HSE06 on r2SCAN geometries predicts that an O atom (bonded to 4 Zn; 3.41 Å from the defect) at an O vacancy (charge 0; the missing O was bonded to 2 In and 1 Zn; nearest metals In at 1.7 Å, In at 2.2 Å, Zn at 2.4 Å, In at 3.0 Å and In at 3.1 Å) in non-crystalline In–Ga–Zn oxide with [In]:[Ga]:[Zn] = 2:1:3 (remark: such values missed their lab check; a learned potential made the glass) has a ¹⁷O quadrupole coupling C_Q (eQV_zz/h) of -2.14 MHz.
rev-vdW-DF2 gives a bilayer of MoSiGeN4 (N-Si-N-Mo-N-Ge-N from the bottom) on WSi2N4 in AbBcBbA BcCaCcB stacking (sites lettered from the bottom, anions in capitals, strained to a common lattice) (remark: not checked against measurements) a van der Waals gap (distance between facing atomic planes) of 2.995 Å, an out-of-plane potential difference (top minus bottom, in vacuum) of -418.4 mV, an interlayer shear mode of rigid layers of 15.8 cm⁻¹ and an out-of-plane rigid-layer mode frequency of 28.4 cm⁻¹.
DD-RSH-CAM + a hydrogenic model with r2SCAN's band mass gives Hf on Pb's site in rock-salt PbSe (space group Fm-3m) (remark: spin-orbit coupling matters here, and is left out; less sure for a partly filled d or f shell; this method missed its lab check) a transition level ε(2+/1+) measured from the VBM of 0.54 eV, a transition level ε(2+/1+) measured down from the CBM of 0.00 eV, a transition level ε(1+/0) measured from the VBM of 0.54 eV and a transition level ε(1+/0) measured down from the CBM of 0.00 eV.
HSE06 on r2SCAN geometries gives an O atom (bonded to 2 In and 1 Zn; 2.38 Å from the defect) at an O vacancy (charge +2; the missing O was bonded to 1 Ga and 3 Zn; nearest metals Zn at 2.4 Å, Zn at 2.5 Å, Zn at 2.6 Å, Ga at 2.7 Å and In at 3.1 Å) in non-crystalline In–Ga–Zn oxide with [In]:[Ga]:[Zn] = 3:2:1 (remark: such values missed their lab check; a learned potential made the glass) a ¹⁷O quadrupole coupling C_Q (eQV_zz/h) of 5.47 MHz.
TASK gives a near-interface Ga vacancy, Al2SiO5 on (0001) GaN (1.5 Å into the GaN from interface 2, the N face, (000-1), of GaN against Al2SiO5, at a site bonded to 4 N) (remark: one site in one model; one charge is only metastable; the defect moves or rebonds away from this site; includes a wider rearrangement of the stack; not converged with the cell's size; the same calculation in HSE06 missed its lab check) a defect transition level (+4/+3) above EV of GaN of -0.18 eV.
r2SCAN+rVV10 predicts that a surface Mo atom (bonded to 10 Mo, and to Si of the adsorbate; level with the adsorbate-free surface's top heavy atom; one of 2 alike) beside reacted SiH3 (split into SiH (on Mo) and 2 × H (on Mo)) on adsorbate-free Mo(110) (coverage 0.89 per nm²) (remark: other products may be lower) has a smallest bond length d(Mo–Mo) of 2.66 Å, a longest Mo–Mo bond of 3.28 Å and a d(Mo–Si_ads) of 2.44 Å.
rev-vdW-DF2 gives the reaction H2* + F* → HF* + H* on Rh(111) precovered with 11.9 F per nm² (1.01 nm² cell) (remark: this method missed its lab check on clean surfaces' barriers; an adsorbed state may be short-lived) an activation barrier for the back reaction starting from separately adsorbed products of 1.92 eV.
HSE06 hybrid DFT predicts that N_Ge-C_Ge in Ge (net spin 0 μB at charge -1 and 1 μB at charge -2, in a metastable form at charge -1) (remark: it has rearranged away from the named sites; one charge is never the lowest (negative U); depends on the cell's size) has a transition level ε(1-/2-) measured from the VBM of 0.42 eV and a transition level ε(1-/2-) measured down from the CBM of 0.37 eV.
PBE0-D3(BJ) on r2SCAN+rVV10 geometries gives the reaction Y-O + NH3 → Y-NH2 + H-O of one molecule with one Y-O bond in glassy Y2Si2O7 (at one 2.26 Å bond picked for a low transition state and for a low product, with the attacked Y bonded to 8 O, and the leaving O to 1 Si and 2 Y at angles of 98° and 141° to the bond) (remark: a learned potential made the glass) a calculated HOMO–LUMO gap at Γ of the initial molecule-free cell of 6.71 eV and a calculated reactant-state energy gap of the cell at the Gamma point (molecule alongside) of 6.74 eV.
r2SCAN meta-GGA predicts that interstitial Mo at the perfect screw dislocation in Si (space group #227) (Burgers vector 1/2⟨110⟩, line along ⟨110⟩, core structure: glide set, reconstructed with a double period, one defect per 15.4 Å of line) has a distance between Mo and its closest neighboring atom at the core, charge 0 of 2.39 Å, a Löwdin atomic charge of Mo at the dislocation core (defect charge state 0) of 0.24 e, a lowest-energy site to core center distance (q = 0) of 1.9 Å and a Voronoi excess volume, before segregation, of its most favourable core site at charge 0 of 1.9 %.
transition-state theory with Eckart tunneling on r2SCAN-D4//ωB97X-D3(BJ) gives the oxidative addition RhH(CO)3(g) + CH3CH2I(g) → RhH(C2H5)I(CO)3(g) (remark: the same calculation in ωB97M-V missed its lab check on rates; may be far slower at low pressure; backside and radical paths weren't searched) a log₁₀[k∞(100 °C)/(cm³ molec⁻¹ s⁻¹)] of -28.1, a log₁₀[k∞(200 °C)/(cm³ molec⁻¹ s⁻¹)] of -25.4, a log₁₀[k∞(300 °C)/(cm³ molec⁻¹ s⁻¹)] of -23.6 and a log₁₀[k∞(400 °C)/(cm³ molec⁻¹ s⁻¹)] of -22.3.
HSE06 hybrid DFT gives vanadium at the silicon position neighboring sulfur at the carbon position in 4H-SiC (4H polytype, charge +2, spin 1/2, on the quasi-cubic site of C and the quasi-cubic site of Si, about Cs symmetry, nucleus: C with 4 Si at 1.86 to 1.89 Å, 4.01 Å from the atom with the most spin, mean of 2 alike) a ¹³C hyperfine tensor eigenvalue with the smallest absolute value of 5.57 MHz, a ¹³C hyperfine tensor eigenvalue with the second-largest absolute value of 5.73 MHz, a ¹³C hyperfine principal value Azz (largest in magnitude) of 8.67 MHz and a core spin-polarisation contribution to the ¹³C Fermi contact term of -0.73 MHz.
HSE06 + transition-state theory with r2SCAN prefactors predicts that interstitial hydrogen in amorphous indium tin zinc oxide (In:Sn:Zn = 4:1:1) (150-atom sample no. 5) (remark: a learned potential made the glass; the activation energy is too high, to judge by measurements on In-Ga-Zn oxides) has a defect diffusivity at 100 °C in charge state +1, as log10(D in cm²/s) of -17.8, a defect diffusivity at 200 °C in charge state +1, as log10(D in cm²/s) of -14.3, a defect diffusivity at 300 °C in charge state +1, as log10(D in cm²/s) of -12.0 and a defect diffusivity at 400 °C in charge state +1, as log10(D in cm²/s) of -10.5.
PBEsol + harmonic transition-state theory on rescaled r2SCAN geometries and vibrations gives I_i migration in RuSi (space group #221) (at rest I takes a site of Si and pushes that atom out) (remark: not checked against measurements; the small cell strains the interstitial, raising its energy; the small cell strains the saddle, raising its energy; one saddle of the network is mostly a move of host atoms, with an assumed prefactor; most of the impurity would be trapped at vacancies, so a measured diffusivity would be lower) a log10 of the diffusion coefficient in m²/s at 100 °C of -33.1, a log10 of the diffusion coefficient in m²/s at 400 °C of -21.8, a log10 of the diffusion coefficient in m²/s at 800 °C of -16.5, an Arrhenius activation energy Ea of diffusion at 400 °C of 1.88 eV and a log₁₀ of the diffusivity prefactor in m²/s at 400 °C of -7.7.
r2SCAN+rVV10 predicts that isolated Sn atom on defective free-standing ML 1H-MoTe2 (one V_Te, upper Te sublayer) (where it lands from above, in a periodic sheet of 62 atoms) has an ε_HOMO relative to E_vac on the atom's side of -5.08 eV and a LUMO energy relative to the vacuum level on the atom's side of -4.51 eV.
r2SCAN meta-GGA gives an O atom (bonded to 2 Ga and 1 Zn at 1.87 to 1.95 Å) in non-crystalline Ga-Zn oxide of metal composition Ga:Zn = 1:1 (defect-free, quenched sample 7) (remark: such values missed their lab check; a learned potential made the glass) a ¹⁷O quadrupole coupling C_Q (eQV_zz/h) of 5.50 MHz and an asymmetry parameter of the nuclear quadrupole interaction of 0.48.
r2SCAN on r2SCAN+rVV10 geometries predicts that a Sn atom (in C8H25N4Sn; bonded to 4 N, and to N of the surface) of reacted Sn(NMe2)4 (turned into C8H25N4Sn (with H from the slab, on Hf and N)) on monoclinic HfO2(001) after amination, with bridge-bonded NH2 at 3.8 nm⁻² and bridge-bonded OH at 3.8 nm⁻² (coverage 0.95 per nm²) (remark: the surface is metastable, as it has a lower form; other products may be lower) has a Bader charge on Sn in the ground state of 2.23 e, a final-state Bader charge of Sn, including the core-hole charge of 2.43 e and an adsorbate Bader electron gain in the core-hole state (overstates charge transfer) of 0.26.
HSE06 on r2SCAN geometries predicts that an O atom (bonded to 3 In and 1 Ga at 1.88 to 2.34 Å) in non-crystalline In-Ga oxide of metal composition In:Ga = 2:1 (defect-free, quenched sample 4) (remark: such values missed their lab check; a learned potential made the glass) has a ¹⁷O quadrupole coupling C_Q (eQV_zz/h) of -2.68 MHz.
r2SCAN meta-GGA predicts that an O vacancy with added 2 H near the interface of amorphous HfO2 on amorphous SiO2 (2.7 Å into the amorphous HfO2 from interface 1) (remark: one site in one model; a metastable level in HSE06; the glass itself may hold the carrier; the passivant doesn't stay bonded at the defect; the same calculation in HSE06 missed its lab check) has a +3/+2 CTL referenced to the VBM of amorphous HfO2 of 0.43 eV.
HSE06 on r2SCAN geometries predicts that an O atom (bonded to 1 In and 4 Zn; 3.29 Å from the defect) at an O vacancy (charge +2; the missing O was bonded to 4 Zn; nearest metals Zn at 1.8 Å, Zn at 1.9 Å, Zn at 2.0 Å, Zn at 2.1 Å and Zn at 3.0 Å) in non-crystalline In-Zn oxide of metal composition In:Zn = 1:3 (remark: such values missed their lab check; a learned potential made the glass) has a ¹⁷O quadrupole coupling C_Q (eQV_zz/h) of 1.81 MHz.
PBEsol on HSE06 geometries gives the point defect Ag_Al in alpha-Al2O3 (charge 0, spin 1, about C3 symmetry) a total silver spin population of 0.77 electrons, a total aluminum spin population of 0.01 electrons and a total oxygen spin population of 1.22 electrons.
PBEsol (partly with r2SCAN force constants) + T-matrix and Boltzmann transport predicts that the point defect Fe_B in c-BN (charge -2, 3 unpaired electrons, no free-carrier scattering, 1e20 defects/cm³) (remark: the same calculation in r2SCAN missed its lab check on dopants that give free carriers; the defect's scattering is probably a little low; leaves out scattering by the defect's spin or reorientation; from a small supercell, whose images affect the defect strongly) has a phonon thermal conductivity kph at room temperature for a Casimir length of 20 nm of 54.0 W/m-K, a phonon thermal conductivity kph at room temperature for a Casimir length of 100 nm of 125 W/m-K and a phonon thermal conductivity kph at room temperature for a Casimir length of 1000 nm of 211 W/m-K.
PBEsol on r2SCAN geometries predicts that V on Ni's site in Ni2Si (space group Pnma) (the lowest of the inequivalent sites) has a magnetic moment on the V atom of 0.37 μB.
HSE06 on r2SCAN geometries predicts that an O atom (bonded to 2 Ga and 1 Zn at 1.80 to 2.00 Å) in amorphous In-Ga-Zn oxide (In:Ga:Zn = 2:1:2) (defect-free, quenched sample 6) (remark: such values missed their lab check; a learned potential made the glass) has a ¹⁷O quadrupole coupling C_Q (eQV_zz/h) of 6.96 MHz.
r2SCAN-D4/SMD//B3LYP-D4 gives the aqueous HF plus H3O⁺ etching step breaking the Si-O bond of SiH(CH3)2-OSiH3 (silylated oxide or low-k film cluster model) (3 further explicit waters, etchant at 1 mol/L, its parts already together, direct path with no adduct) (remark: this method missed its lab check) a Gibbs free energy of the reactant complex relative to the separated reactants at 25 °C of 30.0 kJ mol⁻¹, a free energy of activation for Si–F bond formation with Si–O bond cleavage and 2 hydrogen transfers at 25 °C, measured from the isolated reactants of 71.5 kJ mol⁻¹ and a Gibbs free energy change from the separated reactants to the product complex at 25 °C of 17.9 kJ mol⁻¹.
r2SCAN meta-GGA predicts that a Ga atom (neighbours O at 1.83, 1.88, 2.08 and 2.25 Å; H at 1.66 Å; nearest metal In at 3.09 Å; 1.66 Å from the defect) at an O vacancy holding one H (charge +1; as H on metal; the missing O was bonded to 2 In and 1 Ga; nearest metals Ga at 1.8 Å, In at 2.1 Å, In at 2.6 Å, In at 3.2 Å and In at 3.7 Å) in non-crystalline In–Ga–Zn oxide with [In]:[Ga]:[Zn] = 3:1:1 (remark: not checked against measurements; a learned potential made the glass; without the cell's charged background, about 0.2 eV higher per unit of positive charge; with the core hole its sign may differ) has a Ga 1s binding energy shift in the initial-state approximation, relative to the Ga mean in the pristine film of 0.82 eV and an initial-state Ga 1s core-level shift (CLS) from the same atom's binding energy in the pristine structure of 0.65 eV.
RPBE predicts that fcc Cu Σ7 (321)[-111] symmetrical tilt boundary containing W (one solute atom per 0.96 nm²) (remark: the same calculation in r2SCAN missed its lab check) has a minimum segregation energy over all sites, relative to a substitutional site in bulk Cu (negative if bound) of -0.34 eV.
rev-vdW-DF2 gives the band of the bend of CH bonded to two C and Ir (the 2nd highest in wavenumber of 8 such; 2 modes per cell) at the reacting site after the step O-H* + Ir(EtCp)(cod) → O-Ir(cod)* + EtCpH (cod = 1,5-cyclooctadiene) on α-cristobalite SiO2(101) surface with 4.9 single silanol groups per nm² (1.6 nm² cell) (remark: not checked against measurements; the product may have lower forms) an IIR per cell (E ⊥ surface) of 0.0 km/mol.
r2SCAN+rVV10 gives the reaction Si-Si + HCl → Si-Cl + H-Si of one molecule with one Si-Si bond in amorphous Si:H at 10 at.% H concentration (cell composition H12Si108) (at one 2.33 Å bond picked for a low transition state, with the attacked Si bonded to 4 Si, and the leaving Si to 4 Si at angles of 89°, 111° and 134° to the bond) (remark: a learned potential made the glass; other bonds change too; some cells of the glass have a lower form) a ZPE of the transition state minus that of the free gas and the empty glass of -0.04 eV.
rev-vdW-DF2 gives decomposition of SiH3CH3* to CH3* + SiH3* on t-WSi2(112) with Si termination and a precoverage of 18.5 W/nm² (1.24 nm² cell) (remark: this method missed its lab check on clean surfaces' barriers; an adsorbed state may be short-lived; it may split as it lands; the layer is metastable; only an estimate, as no saddle converged; further bonds break past the saddle) an intrinsic activation energy of the surface step, from the adsorbed reactant of 0.03 eV.
ωB97M-V/SMD//B3LYP-D4 predicts that the aqueous cleavage of the Si-O bond of Si(OH)F2-OSiH3 (a cluster model of SiO2) by HF (2 further explicit waters, etchant at 1 mol/L, associative path) (remark: this method missed its lab check) has an electronic energy of the exit-channel complex relative to the separated-reactant asymptote of -38.0 kJ mol⁻¹.
HSE06 hybrid DFT gives an N vacancy near the interface of SiO2 on the polar faces of Al0.25Ga0.75N (0.7 Å into the Al0.25Ga0.75N from interface 2, the N face, (000-1), of Al0.25Ga0.75N against SiO2, at a site bonded to 1 Al + 2 Ga + 1 Si) (remark: one site in one model; a metastable level; the defect moves or rebonds away from this site; includes a wider rearrangement of the stack; its rebonding leaves an atom further out short of a bond; this method missed its lab check; includes rebonding) a vertical trap level above EV of Al0.25Ga0.75N, charge state +2 → +3 of 0.40 eV, a structural relaxation energy after vertical charging, q = +2 to q = +3 of 1.69 eV and a ΔQ (+3/+2) of 6.8 amu^½ Å.